DFT results

crystal & space group & system & theory & result \\
\hline
cubic Fe2MnSi & Fm-3m, #225 & +1.2% [110]/[001] shear strain & MACE-MPA-0 (machine-learned potential) & lowest optical phonon at the zone centre (negative if imaginary) 194.9 cm⁻¹ \\
ScS2 & C2/m & - & r²SCAN+D3(BJ) & theoretical band gap 1.69 eV \\
orthorhombic CuLi4NBrCl & Imm2, #44 & (010)-plane biaxial strain: +1% & r²SCAN+D4 & mean electronic relative permittivity 3.998; long-wavelength refractive index (mean over directions) 2.000 \\
tetragonal MgNaSb & P4/nmm, #129 & - & DFT (LDA) & formation energy -0.53 eV per atom \\